Calculated properties

Q: What does DFT (LDA) give for the (100) surface of Rh3Pt [I4/mmm] (9.5 Å film)?
A: The theoretical band gap is 0.00 eV.

Task: estimate the DFT-r2SCAN result for the (001) surface plane of VAu8 intermetallic [I4/mmm, no. 139] (8.0 Å thick) (remark: not the ground state).
Answer: theoretical band gap 0.00 eV

Q: What does DFT-HSE06 give for the (010) surface of Cd4SSe3 [C2/m] (5.9 Å film)?
A: The theoretical band gap is 0.00 eV.

Task: estimate the HSEsol result for Nb4Co4Si3Ge [P-43m].
Answer: theoretical band gap 1.58 eV

Q: What does N12-SX give for the (110) surface of MgCu2SiS2Se2 [Fmm2] (8.3 Å film)?
A: The theoretical band gap is 1.83 eV.

Task: estimate the BEEF-vdW result for the (100) surface of CrFe5Ni6 [C2/m] (18.2 Å film) (remark: doubtful).
Answer: theoretical band gap 0.00 eV

Q: What does DFT-HSE06 give for the (001) surface plane of MoInO4 (molybdenum indium oxide) [P2_1/c, no. 14] (3.6 Å thick)?
A: The theoretical band gap is 2.23 eV.

Q: What does DFT-HSE06 give for AgIn2PTe2 [I-4m2, no. 119]?
A: The theoretical band gap is 0.69 eV.

Q: What does DFT-HSE06 give for the (11-20) surface of K3Cl2I [P-3m1] (9.2 Å film)?
A: The theoretical band gap is 4.56 eV.

Task: estimate the HISS+SOC result for the (11-20) surface plane of CsZnAs (cesium zinc arsenide) [P-6m2, no. 187] (4.2 Å thick).
Answer: theoretical band gap 1.95 eV

Task: estimate the DFT-PBEsol result for the (001) surface of KCN [Pmmn] (10.5 Å film).
Answer: theoretical band gap 4.54 eV

Q: What does DFT-HSE06 give for the (100) surface plane of LaNiRhSn2 intermetallic [P4/nmm, no. 129] (6.6 Å thick)?
A: The theoretical band gap is 0.00 eV.

Task: estimate the HSE03 result for the (100) surface plane of NbW4 intermetallic [C2/m, no. 12] (6.5 Å thick).
Answer: theoretical band gap 0.00 eV

Task: estimate the SOGGA result for a (110) film of TiTa2Ru4Al (about 9 Å thick, with Ir for the outermost Al).
Answer: theoretical band gap 0.00 eV

Q: What does DFT-HSE06 give for the (100) surface plane of SrIr2Si2 (strontium iridium silicide) [I4/mmm, no. 139] (4.1 Å thick)?
A: The theoretical band gap is 0.00 eV.

Q: What does DFT-PBEsol give for the (100) surface of YZrGe [P4/nmm] (4.1 Å film)?
A: The theoretical band gap is 0.00 eV.